Simulation summary

## substitutional nitrogen (N_O) with additional fluorine near the a-SiO<sub>2</sub>/a-InGaZnO<sub>4</sub> heterointerface, 3.0 Å from interface 1 on the amorphous InGaZnO<sub>4</sub> side
HSE06 hybrid DFT results
remark: one site in one model; its depth differs with its charge; this method missed its lab check
A<sub>iso</sub>(14N) of the atom with the highest spin population, q = +1: 40.6 MHz